Calculated properties

PBEsol gives NaGaSi in P63/mmc a B_0 of 39 GPa.